Crystal, Space group, Theory, Density [g/cm³], Cohesive energy [eV/atom], States at Fermi level [per eV per atom]
YCo2P2, I4/mmm, r²SCAN, 6.50, 5.10, 0.396